Ce2C3 (I-43d): calculated and measured properties

Band gap. Calculations give 0.00 eV with r2SCAN and 0.00 eV with PBE. Experiment gives 0 eV (Pu2C3 type, metallic, no gap).